Relaxed structures from a DFT study of these cases:
- interstitial H in TaSi2 (P6222)
- a neutral Si vacancy in TaSi2 (P6222)
- H trapped at a vacancy of Si in TaSi2 (P6222)
- a neutral Ta vacancy in TaSi2 (P6222)
- H trapped at a vacancy of Ta in TaSi2 (P6222)
- H migration by the interstitial mechanism in TaSi2 (P6222)

They can include metastable forms, forms that only their symmetry keeps from distorting, and reference structures, such as a clean host or a free molecule. Many lattices were held, and may come from another functional. Learned potentials proposed many of the starting structures, and made any amorphous part.

A supercell (1 H, 108 Si and 54 Ta atoms), relaxed in r2SCAN:
163
Lattice="0 0 13.1182 14.3445 0 0 -7.1723 12.4227 0" pbc="T T T"
Si 1.135 0.654 1.094
Si 5.92 0.651 1.085
Si 10.696 0.654 1.093
Ta -1.195 2.07 1.094
Ta 3.585 2.071 1.09
Ta 8.369 2.071 1.092
Si 1.256 3.486 1.095
Si 6.041 3.488 1.09
Si 10.82 3.487 1.093
Si -1.257 4.796 1.095
Si 3.524 4.793 1.092
Si 8.308 4.796 1.092
Ta -3.585 6.212 1.093
Ta 1.194 6.21 1.094
Ta 5.977 6.211 1.092
Si -1.134 7.626 1.094
Si 3.648 7.625 1.092
Si 8.43 7.628 1.093
Si -3.647 8.937 1.093
Si 1.135 8.935 1.093
Si 5.915 8.934 1.092
Ta -5.976 10.353 1.093
Ta -1.194 10.351 1.092
Ta 3.587 10.351 1.092
Si -3.524 11.769 1.094
Si 1.26 11.768 1.092
Si 6.038 11.767 1.093
Ta 2.395 0.002 3.285
Ta 7.176 0 3.276
Si -0.002 1.306 3.278
Si 4.802 1.328 3.252
Si 9.565 1.309 3.279
Si 2.391 2.828 3.281
Si 7.177 2.836 3.279
Si 11.952 2.832 3.279
Ta 0 4.14 3.281
Ta 4.783 4.141 3.278
Ta 9.564 4.143 3.28
Si 2.391 5.45 3.278
Si -2.391 5.45 3.28
Si 7.173 5.452 3.278
Si -0.001 6.973 3.28
Si 4.781 6.971 3.279
Si 9.564 6.974 3.279
Ta -2.391 8.286 3.282
Ta 2.39 8.279 3.279
Ta 7.173 8.281 3.279
Si -4.781 9.592 3.281
Si 0.003 9.588 3.279
Si 4.78 9.587 3.278
Si -2.385 11.111 3.277
Si 2.391 11.112 3.279
Si 7.167 11.108 3.273
Ta 4.78 12.42 3.278
Si 3.768 0.605 5.41
Si -6.06 11.743 5.444
Si 8.433 0.654 5.464
Si 13.195 0.651 5.463
Ta 1.173 2.073 5.474
Ta 5.979 2.067 5.464
Ta 10.758 2.07 5.467
Si -1.26 3.487 5.468
Si 3.523 3.504 5.459
Si 8.312 3.487 5.466
Si 1.252 4.804 5.463
Si 6.04 4.797 5.464
Si 10.818 4.797 5.466
Ta -1.195 6.21 5.466
Ta 3.585 6.211 5.465
Ta 8.369 6.211 5.465
Si -3.645 7.625 5.466
Si 1.135 7.625 5.466
Si 5.916 7.625 5.465
Si -1.133 8.933 5.468
Si 3.645 8.935 5.465
Si 8.429 8.934 5.466
Ta 1.2 10.349 5.466
Ta 5.973 10.349 5.462
Ta -3.583 10.357 5.468
Si -1.217 11.746 5.468
Si 3.522 11.766 5.464
H 2.381 1.1 6.571
Ta 3.611 2.074 7.644
Ta -5.98 10.357 7.65
Si 1.009 0.602 7.71
Si 5.931 0.65 7.655
Si 10.692 0.653 7.654
Ta 8.368 2.07 7.651
Ta 13.149 2.067 7.653
Si 1.26 3.506 7.659
Si 6.044 3.488 7.651
Si 10.816 3.487 7.652
Si -1.259 4.797 7.654
Si 3.53 4.803 7.655
Si 8.308 4.797 7.652
Ta -3.587 6.211 7.653
Ta 1.197 6.211 7.652
Ta 5.976 6.21 7.651
Si -1.133 7.626 7.654
Si 3.647 7.626 7.652
Si 8.428 7.625 7.652
Si -3.648 8.934 7.653
Si 1.135 8.934 7.654
Si 5.914 8.931 7.65
Ta -1.191 10.349 7.655
Ta 3.582 10.349 7.652
Si -3.501 11.745 7.674
Si 5.997 11.745 7.65
Si 1.26 11.767 7.654
Ta 2.387 0.001 9.834
Ta 11.95 0 9.844
Si 4.784 1.306 9.841
Si 9.561 1.309 9.84
Si 2.392 2.827 9.837
Si 7.174 2.832 9.84
Si 11.949 2.835 9.84
Ta -0.001 4.141 9.842
Ta 4.782 4.14 9.838
Ta 9.563 4.143 9.84
Si 2.391 5.449 9.84
Si -2.392 5.452 9.84
Si 7.173 5.45 9.838
Si 0 6.971 9.84
Si 4.782 6.973 9.838
Si 9.562 6.974 9.839
Ta -2.391 8.281 9.84
Ta 2.391 8.28 9.84
Ta 7.173 8.286 9.838
Si -4.781 9.593 9.838
Si 0.002 9.587 9.841
Si 4.779 9.588 9.84
Si -2.385 11.108 9.846
Si 2.391 11.112 9.84
Si 7.167 11.111 9.842
Ta 0.001 12.42 9.842
Si -0.02 1.328 9.868
Si 3.646 0.655 12.024
Si 8.429 0.655 12.025
Si 13.205 0.651 12.033
Ta 1.197 2.071 12.029
Ta 5.977 2.071 12.024
Ta 10.757 2.071 12.026
Si -1.258 3.488 12.028
Si 3.527 3.485 12.023
Si 8.307 3.486 12.025
Si 1.257 4.794 12.026
Si 6.038 4.797 12.024
Si 10.818 4.797 12.026
Ta -1.195 6.211 12.026
Ta 3.588 6.21 12.024
Ta 8.367 6.212 12.025
Si -3.647 7.628 12.025
Si 1.135 7.625 12.025
Si 5.917 7.626 12.024
Si -1.135 8.935 12.026
Si 3.646 8.935 12.026
Si 8.428 8.937 12.025
Ta -3.587 10.353 12.025
Ta 1.195 10.351 12.025
Ta 5.976 10.351 12.026
Si -6.037 11.768 12.024
Si -1.255 11.766 12.025
Si 3.523 11.767 12.026

A supercell (1 H, 107 Si and 54 Ta atoms), relaxed in r2SCAN:
162
Lattice="0 0 13.1182 14.3445 0 0 -7.1723 12.4227 0" pbc="T T T"
H 1.264 0.587 0.064
Si 5.91 0.642 1.097
Si 10.708 0.654 1.09
Ta 3.653 2.108 1.092
Ta 8.369 2.069 1.092
Ta 13.117 2.1 1.097
Si 1.246 3.364 1.108
Si 6.042 3.487 1.092
Si 10.835 3.484 1.1
Si -1.241 4.792 1.09
Si 3.51 4.792 1.09
Si 8.311 4.797 1.093
Ta -3.581 6.213 1.091
Ta 1.194 6.202 1.09
Ta 5.976 6.21 1.093
Si -1.13 7.628 1.092
Si 3.648 7.629 1.095
Si 8.434 7.631 1.092
Si -3.64 8.949 1.096
Si 1.131 8.934 1.092
Si 5.922 8.946 1.097
Ta 8.373 10.296 1.094
Ta -1.204 10.353 1.092
Ta 3.603 10.362 1.093
Si -3.633 11.824 1.089
Si 1.261 11.765 1.092
Si 6.107 11.809 1.108
Si 0.054 1.282 3.192
Si 7.192 11.149 3.242
Si 4.785 1.3 3.285
Si 9.565 1.308 3.28
Si 2.367 2.763 3.255
Si 7.176 2.827 3.283
Si 11.964 2.82 3.294
Ta 0 4.141 3.282
Ta 4.778 4.132 3.273
Ta 9.562 4.141 3.281
Si -2.388 5.446 3.28
Si 2.388 5.435 3.278
Si 7.173 5.449 3.279
Si 0.003 6.969 3.282
Si 4.78 6.969 3.278
Si 9.563 6.968 3.279
Ta -2.388 8.273 3.281
Ta 2.389 8.276 3.28
Ta 7.172 8.282 3.281
Si -4.779 9.585 3.287
Si -0.003 9.589 3.278
Si 4.786 9.592 3.278
Si -2.403 11.126 3.262
Si 2.393 11.112 3.281
Ta -4.776 12.403 3.321
Ta 0.007 12.418 3.283
Ta 4.772 12.416 3.284
Si 13.228 0.673 5.43
Si 3.637 0.659 5.466
Si 8.427 0.656 5.468
Ta 1.189 2.073 5.472
Ta 5.979 2.069 5.467
Ta 10.758 2.068 5.469
Si -1.251 3.483 5.465
Si 3.515 3.479 5.454
Si 8.308 3.484 5.467
Si 1.256 4.796 5.466
Si 6.031 4.793 5.465
Si 10.818 4.795 5.466
Ta -1.198 6.215 5.469
Ta 3.584 6.211 5.465
Ta 8.367 6.21 5.468
Si -3.648 7.626 5.465
Si 1.136 7.627 5.466
Si 5.916 7.626 5.466
Si -1.138 8.94 5.467
Si 3.646 8.938 5.464
Si 8.422 8.94 5.467
Ta -3.589 10.361 5.461
Ta 1.192 10.353 5.467
Ta 5.976 10.354 5.459
Si -6.045 11.771 5.469
Si -1.258 11.763 5.463
Si 3.53 11.764 5.469
Ta -1.196 2.071 7.648
Si -1.256 4.795 7.65
Si 3.523 4.793 7.649
Si 5.914 8.941 7.648
Si 6.033 11.773 7.642
Si 1.133 0.653 7.651
Si 5.914 0.653 7.652
Si 10.699 0.652 7.653
Ta 3.585 2.07 7.651
Ta 8.367 2.07 7.654
Si 1.257 3.485 7.654
Si 6.036 3.485 7.652
Si 10.821 3.487 7.653
Si 8.303 4.795 7.652
Ta -3.585 6.213 7.652
Ta 1.194 6.211 7.651
Ta 5.976 6.212 7.65
Si -1.133 7.629 7.652
Si 3.647 7.628 7.651
Si 8.429 7.628 7.65
Si -3.65 8.941 7.652
Si 1.133 8.936 7.652
Ta 8.365 10.349 7.651
Ta -1.195 10.352 7.655
Ta 3.584 10.351 7.652
Si -3.526 11.769 7.652
Si 1.257 11.768 7.653
Ta 7.171 -0.001 9.84
Ta 11.953 0 9.842
Si -0.007 1.298 9.837
Si 4.779 1.309 9.841
Si 9.563 1.308 9.839
Si 2.39 2.825 9.837
Si 7.17 2.833 9.84
Si 11.954 2.831 9.837
Ta -0.001 4.139 9.838
Ta 4.781 4.144 9.838
Ta 9.562 4.142 9.838
Si 2.386 5.449 9.842
Si -2.392 5.451 9.839
Si 7.171 5.453 9.838
Si -0.001 6.972 9.839
Si 4.781 6.973 9.838
Si 9.563 6.974 9.838
Ta -2.392 8.283 9.837
Ta 2.39 8.281 9.84
Ta 7.17 8.283 9.836
Si -4.783 9.594 9.839
Si 0 9.591 9.839
Si 4.782 9.594 9.843
Si -2.393 11.117 9.842
Si 2.39 11.114 9.841
Si 7.17 11.118 9.838
Ta -4.785 12.421 9.842
Si 3.635 0.68 12.03
Si 8.426 0.656 12.026
Si 13.209 0.675 12.043
Ta 1.193 2.06 12.002
Ta 5.976 2.07 12.03
Ta 10.763 2.07 12.023
Si -1.253 3.487 12.019
Si 3.524 3.491 12.021
Si 8.309 3.486 12.025
Si 1.256 4.778 12.037
Si 6.036 4.803 12.022
Si 10.818 4.795 12.026
Ta -1.198 6.215 12.025
Ta 3.583 6.217 12.024
Ta 8.372 6.209 12.023
Si -3.643 7.63 12.025
Si 1.135 7.623 12.026
Si 5.917 7.629 12.026
Si -1.136 8.94 12.022
Si 3.648 8.941 12.024
Si 8.426 8.929 12.017
Ta -3.597 10.363 12.029
Ta 1.192 10.352 12.024
Ta 5.985 10.356 12.031
Si -1.261 11.767 12.027
Si 3.529 11.767 12.025
Si -6.031 11.765 12.052

A supercell (1 H, 107 Si and 54 Ta atoms), relaxed in r2SCAN:
162
Lattice="0 0 13.1182 14.3445 0 0 -7.1723 12.4227 0" pbc="T T T"
Si 5.899 0.648 1.092
Si 10.712 0.653 1.088
Ta 3.59 2.077 1.115
Ta 8.362 2.067 1.095
Ta 13.11 2.102 1.091
Si 1.228 3.387 1.092
Si 6.04 3.485 1.097
Si 10.83 3.484 1.098
Si -1.245 4.795 1.09
Si 3.512 4.791 1.093
Si 8.306 4.795 1.093
Ta -3.583 6.211 1.092
Ta 1.193 6.204 1.093
Ta 5.975 6.21 1.093
Si -1.132 7.627 1.093
Si 3.648 7.632 1.093
Si 8.433 7.636 1.085
Si -3.644 8.94 1.095
Si 1.132 8.934 1.092
Si 5.923 8.951 1.097
Ta 8.378 10.299 1.085
Ta -1.199 10.352 1.093
Ta 3.6 10.359 1.092
Si -3.592 11.759 1.083
Si 1.258 11.765 1.091
Si 6.142 11.83 1.087
H 2.039 1.038 1.692
Si 0.02 1.28 3.208
Si 7.197 11.153 3.235
Ta 2.397 0.016 3.288
Ta 7.175 0 3.279
Si 4.782 1.306 3.287
Si 9.566 1.306 3.278
Si 7.174 2.833 3.284
Si 11.961 2.823 3.292
Si 2.399 2.869 3.302
Ta 0.002 4.143 3.283
Ta 9.562 4.142 3.281
Ta 4.785 4.15 3.284
Si -2.388 5.447 3.28
Si 2.389 5.458 3.28
Si 7.174 5.453 3.281
Si 0.001 6.972 3.281
Si 4.785 6.978 3.281
Si 9.563 6.973 3.278
Ta -2.389 8.276 3.281
Ta 2.39 8.279 3.282
Ta 7.175 8.287 3.282
Si -4.781 9.591 3.287
Si -0.002 9.59 3.28
Si 4.786 9.597 3.276
Si -2.398 11.125 3.27
Si 2.391 11.112 3.281
Ta 4.772 12.413 3.279
Si 13.224 0.667 5.432
Si 3.64 0.653 5.462
Si 8.427 0.656 5.466
Ta 1.193 2.075 5.462
Ta 5.978 2.071 5.469
Ta 10.756 2.069 5.469
Si -1.251 3.48 5.463
Si 3.532 3.488 5.472
Si 8.31 3.483 5.468
Si 1.258 4.801 5.468
Si 6.039 4.797 5.468
Si 10.819 4.795 5.466
Ta -1.195 6.211 5.467
Ta 3.589 6.214 5.467
Ta 8.37 6.21 5.468
Si -3.645 7.624 5.467
Si 1.136 7.63 5.468
Si 5.921 7.629 5.467
Si -1.137 8.938 5.467
Si 3.649 8.941 5.463
Si 8.427 8.942 5.465
Ta -3.581 10.351 5.467
Ta 1.192 10.353 5.467
Ta 5.982 10.355 5.455
Si -6.038 11.768 5.46
Si -1.257 11.767 5.466
Si 3.529 11.765 5.466
Si 1.129 0.652 7.646
Ta 3.586 2.069 7.649
Ta 13.148 2.068 7.645
Si 5.916 8.945 7.647
Si -3.525 11.768 7.649
Si 5.912 0.657 7.657
Si 10.703 0.651 7.654
Ta 8.367 2.069 7.653
Si 1.26 3.486 7.651
Si 6.036 3.485 7.655
Si 10.822 3.485 7.654
Si -1.254 4.791 7.651
Si 3.524 4.798 7.656
Si 8.305 4.794 7.653
Ta -3.585 6.21 7.652
Ta 1.197 6.214 7.651
Ta 5.979 6.213 7.651
Si -1.13 7.625 7.653
Si 3.65 7.63 7.652
Si 8.431 7.627 7.65
Si -3.649 8.936 7.653
Si 1.134 8.937 7.653
Ta -5.978 10.352 7.653
Ta -1.195 10.351 7.654
Ta 3.586 10.353 7.652
Si 1.257 11.768 7.654
Si 6.039 11.766 7.651
Ta 7.17 -0.001 9.842
Si 0 1.299 9.833
Si 4.768 1.3 9.85
Si 9.564 1.306 9.838
Si 2.388 2.822 9.838
Si 7.168 2.828 9.841
Si 11.955 2.823 9.837
Ta 0.007 4.134 9.843
Ta 4.78 4.14 9.843
Ta 9.563 4.138 9.838
Si -2.392 5.445 9.84
Si 2.387 5.449 9.844
Si 7.171 5.449 9.84
Si 0.001 6.969 9.84
Si 4.782 6.971 9.84
Si 9.561 6.971 9.838
Ta -2.39 8.278 9.837
Ta 2.39 8.278 9.839
Ta 7.169 8.281 9.834
Si -4.785 9.593 9.836
Si 0.001 9.588 9.839
Si 4.782 9.595 9.837
Si -2.392 11.114 9.837
Si 2.392 11.113 9.842
Ta -4.783 12.411 9.829
Ta 4.784 12.421 9.846
Si 7.194 11.12 9.874
Si 8.425 0.655 12.027
Ta 1.182 2.085 11.985
Ta 5.969 2.069 12.028
Ta 10.759 2.069 12.022
Si -1.257 3.487 12.017
Si 3.517 3.482 12.029
Si 8.307 3.48 12.026
Si 1.258 4.783 12.041
Si 6.034 4.796 12.026
Si 10.813 4.795 12.026
Ta -1.202 6.216 12.024
Ta 3.591 6.213 12.026
Ta 8.368 6.206 12.024
Si -3.647 7.624 12.022
Si 1.134 7.622 12.026
Si 5.919 7.628 12.025
Si -1.136 8.939 12.023
Si 3.646 8.938 12.023
Si 8.421 8.947 12.009
Ta -3.586 10.344 12.017
Ta 5.967 10.348 12.026
Ta 1.191 10.352 12.024
Si -1.271 11.77 12.026
Si 3.532 11.767 12.027
Si 3.578 0.66 12.052
Si 13.25 0.655 12.062
Si -6.035 11.829 12.114

A supercell (1 H, 107 Si and 54 Ta atoms), relaxed in r2SCAN:
162
Lattice="0 0 13.1182 14.3445 0 0 -7.1723 12.4227 0" pbc="T T T"
H -6.041 12.164 0.601
Si 5.911 0.643 1.095
Si 10.706 0.657 1.091
Ta 3.653 2.107 1.095
Ta 8.37 2.07 1.093
Ta 13.117 2.096 1.095
Si 1.244 3.33 1.105
Si 6.042 3.487 1.091
Si 10.835 3.485 1.099
Si -1.241 4.793 1.09
Si 3.504 4.79 1.09
Si 8.312 4.797 1.093
Ta -3.584 6.216 1.093
Ta 1.192 6.203 1.094
Ta 5.976 6.211 1.092
Si -1.133 7.627 1.092
Si 3.646 7.625 1.096
Si 8.43 7.622 1.089
Si -3.644 8.944 1.091
Si 1.128 8.932 1.093
Si 5.916 8.94 1.096
Ta -5.972 10.349 1.089
Ta -1.205 10.353 1.091
Ta 3.594 10.356 1.095
Si -3.593 11.817 1.095
Si 1.259 11.767 1.093
Si 6.053 11.788 1.109
Si 0.058 1.288 3.194
Si 4.786 1.301 3.287
Si 9.564 1.308 3.282
Si 2.369 2.764 3.257
Si 7.176 2.827 3.284
Si 11.966 2.822 3.293
Ta 0.003 4.144 3.279
Ta 4.778 4.132 3.273
Ta 9.563 4.14 3.281
Si -2.387 5.447 3.279
Si 2.388 5.435 3.278
Si 7.173 5.449 3.279
Si 0.001 6.97 3.283
Si 4.78 6.967 3.278
Si 9.564 6.97 3.281
Ta -2.391 8.277 3.279
Ta 2.388 8.275 3.281
Ta 7.172 8.283 3.276
Si -4.783 9.594 3.281
Si -0.002 9.591 3.279
Si 4.784 9.589 3.278
Si -2.397 11.119 3.27
Si 2.392 11.116 3.283
Si 7.185 11.148 3.255
Ta -4.777 12.403 3.319
Ta 0.006 12.419 3.284
Ta 4.77 12.417 3.287
Si 13.23 0.675 5.429
Si 3.638 0.658 5.466
Si 8.428 0.657 5.47
Ta 1.194 2.072 5.474
Ta 5.979 2.069 5.468
Ta 10.758 2.069 5.47
Si -1.249 3.485 5.464
Si 3.515 3.481 5.454
Si 8.309 3.484 5.468
Si 1.258 4.795 5.464
Si 6.032 4.793 5.464
Si 10.82 4.796 5.466
Ta -1.197 6.214 5.469
Ta 3.585 6.213 5.464
Ta 8.368 6.21 5.467
Si -3.647 7.627 5.466
Si 1.135 7.628 5.467
Si 5.916 7.627 5.463
Si -1.138 8.939 5.467
Si 3.646 8.938 5.465
Si 8.424 8.939 5.463
Ta -3.588 10.36 5.461
Ta 1.192 10.353 5.468
Ta 5.975 10.356 5.459
Si -6.043 11.77 5.469
Si -1.256 11.765 5.467
Si 3.529 11.766 5.472
Si 1.127 0.652 7.649
Ta 3.587 2.07 7.649
Ta 13.147 2.071 7.647
Si -1.254 4.795 7.65
Si 3.525 4.795 7.649
Ta 1.197 6.213 7.649
Ta 5.979 6.212 7.649
Si 5.915 8.939 7.647
Ta 8.367 10.35 7.649
Si -3.524 11.769 7.648
Si 6.035 11.773 7.646
Si 5.914 0.657 7.656
Si 10.704 0.653 7.659
Ta 8.369 2.07 7.655
Si 1.258 3.488 7.652
Si 6.037 3.485 7.652
Si 10.823 3.487 7.654
Si 8.305 4.795 7.653
Ta -3.584 6.213 7.651
Si -1.133 7.627 7.652
Si 3.648 7.627 7.651
Si 8.43 7.628 7.65
Si -3.647 8.941 7.652
Si 1.134 8.937 7.653
Ta -1.194 10.352 7.655
Ta 3.585 10.351 7.653
Si 1.258 11.768 7.655
Ta 7.172 0.001 9.841
Si -0.003 1.304 9.827
Si 4.771 1.304 9.85
Si 9.565 1.308 9.84
Si 2.392 2.83 9.831
Si 7.168 2.83 9.841
Si 11.955 2.825 9.839
Ta 0.008 4.134 9.842
Ta 4.783 4.144 9.838
Ta 9.565 4.14 9.84
Si -2.391 5.446 9.84
Si 2.386 5.449 9.842
Si 7.172 5.451 9.838
Si 0.001 6.971 9.839
Si 4.782 6.971 9.837
Si 9.564 6.975 9.839
Ta -2.391 8.282 9.837
Ta 2.391 8.28 9.84
Ta 7.171 8.284 9.838
Si -4.779 9.596 9.837
Si 0.001 9.59 9.84
Si 4.783 9.595 9.838
Si -2.394 11.119 9.842
Si 2.393 11.114 9.844
Si 7.176 11.109 9.836
Ta -4.784 12.42 9.825
Ta 4.787 12.42 9.854
Si 3.574 0.675 12.05
Si 8.426 0.655 12.028
Ta 1.182 2.091 11.962
Ta 5.969 2.071 12.031
Ta 10.761 2.068 12.025
Si -1.254 3.485 12.02
Si 3.519 3.492 12.018
Si 8.31 3.484 12.026
Si 1.259 4.778 12.046
Si 6.034 4.802 12.021
Si 10.818 4.797 12.027
Ta -1.196 6.214 12.024
Ta 3.586 6.219 12.023
Ta 8.369 6.211 12.024
Si -3.643 7.628 12.025
Si 1.135 7.622 12.027
Si 5.916 7.628 12.025
Si -1.138 8.94 12.023
Si 3.644 8.938 12.028
Si 8.429 8.947 12.019
Ta 5.978 10.348 12.027
Ta -3.582 10.353 12.026
Ta 1.191 10.352 12.026
Si -6.052 11.795 12.035
Si -1.264 11.77 12.025
Si 3.531 11.768 12.03
Si 13.267 0.65 12.069

A supercell (1 H, 108 Si and 53 Ta atoms), relaxed in r2SCAN:
162
Lattice="0 0 13.1182 14.3445 0 0 -7.1723 12.4227 0" pbc="T T T"
Si 5.911 0.66 1.085
Si 10.701 0.653 1.087
Ta -1.168 2.065 1.106
Ta 3.589 2.085 1.066
Ta 8.37 2.067 1.091
Si 1.266 3.477 1.099
Si 6.03 3.48 1.094
Si 10.837 3.476 1.097
Si -1.247 4.794 1.09
Si 3.523 4.8 1.098
Si 8.308 4.789 1.092
Ta -3.581 6.201 1.091
Ta 1.195 6.216 1.094
Ta 5.979 6.211 1.096
Si -1.134 7.625 1.089
Si 3.647 7.629 1.093
Si 8.435 7.616 1.094
Si -3.631 8.936 1.073
Si 1.121 8.942 1.095
Si 5.922 8.94 1.093
Ta 8.37 10.334 1.069
Ta -1.213 10.355 1.095
Ta 3.581 10.353 1.091
Si 1.249 11.768 1.087
Si 6.036 11.762 1.082
Si 1.289 0.633 1.178
Si -3.675 11.786 1.188
Si -4.766 9.501 3.23
Si 7.197 11.166 3.24
Ta 7.153 0 3.28
Ta 11.969 0.001 3.277
Si 0.078 1.251 3.296
Si 4.707 1.25 3.26
Si 9.561 1.302 3.28
Si 2.393 2.805 3.279
Si 7.149 2.815 3.272
Si 11.975 2.815 3.286
Ta 0.001 4.147 3.276
Ta 9.563 4.128 3.279
Ta 4.78 4.154 3.285
Si -2.385 5.441 3.279
Si 2.392 5.433 3.279
Si 7.168 5.445 3.28
Si 9.562 6.947 3.277
Si 0 6.972 3.28
Si 4.783 6.973 3.278
Ta -2.393 8.264 3.272
Ta 2.391 8.288 3.279
Ta 7.18 8.273 3.282
Si -0.021 9.602 3.283
Si 4.801 9.605 3.272
Si 2.389 11.119 3.278
Si -2.435 11.174 3.284
H -4.887 11.077 4.298
Si 3.519 0.674 5.412
Si 8.416 0.655 5.47
Si 13.184 0.68 5.472
Ta 1.196 2.078 5.497
Ta 5.952 2.062 5.452
Ta 10.753 2.069 5.467
Si -1.249 3.482 5.466
Si 3.522 3.481 5.462
Si 8.294 3.475 5.461
Si 1.258 4.803 5.461
Si 6.03 4.795 5.467
Si 10.815 4.791 5.467
Ta -1.196 6.213 5.464
Ta 3.588 6.218 5.462
Ta 8.366 6.201 5.464
Si -3.646 7.613 5.463
Si 1.139 7.63 5.465
Si 5.921 7.626 5.465
Si -1.142 8.943 5.462
Si 3.66 8.945 5.461
Si 8.419 8.904 5.48
Ta -3.614 10.344 5.459
Ta 1.194 10.355 5.463
Ta 6.009 10.365 5.451
Si -5.986 11.843 5.456
Si -1.259 11.76 5.473
Si 3.532 11.766 5.468
Si 5.901 0.658 7.647
Si 6.033 3.478 7.646
Si 3.528 4.799 7.648
Si 3.651 7.632 7.65
Si -3.655 8.942 7.649
Si 1.133 8.938 7.648
Si 5.923 8.946 7.645
Ta 3.595 10.354 7.649
Ta 8.363 10.357 7.641
Si -3.52 11.787 7.638
Si 1.136 0.665 7.675
Si 10.695 0.654 7.654
Ta -1.196 2.075 7.662
Ta 3.592 2.075 7.658
Ta 8.364 2.069 7.651
Si 1.262 3.492 7.659
Si 10.823 3.486 7.651
Si -1.253 4.798 7.652
Si 8.304 4.79 7.65
Ta -3.582 6.211 7.652
Ta 1.196 6.216 7.651
Ta 5.977 6.212 7.651
Si -1.134 7.629 7.65
Si 8.429 7.62 7.652
Ta -1.194 10.355 7.656
Si 1.257 11.767 7.651
Si 6.05 11.771 7.651
Ta 11.956 0.001 9.841
Si 0.006 1.31 9.843
Si 4.772 1.305 9.847
Si 9.563 1.312 9.839
Si 2.39 2.83 9.844
Si 7.171 2.832 9.835
Si 11.955 2.835 9.843
Ta 0.001 4.143 9.84
Ta 4.782 4.14 9.838
Ta 9.563 4.14 9.838
Si -2.388 5.448 9.838
Si 2.392 5.449 9.839
Si 7.173 5.448 9.837
Si -0.001 6.974 9.838
Si 4.783 6.975 9.837
Si 9.564 6.975 9.838
Ta -2.393 8.283 9.835
Ta 2.391 8.284 9.838
Ta 7.173 8.283 9.836
Si -4.781 9.598 9.837
Si -0.001 9.59 9.84
Si 4.784 9.59 9.836
Si -2.4 11.113 9.834
Si 2.392 11.111 9.838
Si 7.185 11.117 9.844
Ta -4.779 12.421 9.84
Ta -0.001 12.421 9.837
Si 3.648 0.637 12.037
Si 8.427 0.655 12.023
Si 13.226 0.656 12.03
Ta 1.194 2.067 12.03
Ta 5.977 2.072 12.019
Ta 10.768 2.066 12.025
Si -1.244 3.476 12.03
Si 3.526 3.486 12.019
Si 8.307 3.482 12.024
Si 1.257 4.797 12.029
Si 6.036 4.797 12.024
Si 10.822 4.79 12.023
Ta -1.194 6.209 12.023
Ta 3.589 6.214 12.024
Ta 8.369 6.206 12.022
Si -3.643 7.62 12.022
Si 1.136 7.627 12.023
Si 5.921 7.624 12.023
Si -1.141 8.943 12.023
Si 3.65 8.937 12.024
Si 8.432 8.936 12.018
Ta 5.98 10.35 12.019
Ta -3.582 10.355 12.026
Ta 1.189 10.353 12.024
Si -6.034 11.782 12.038
Si -1.271 11.766 12.026
Si 3.525 11.765 12.023
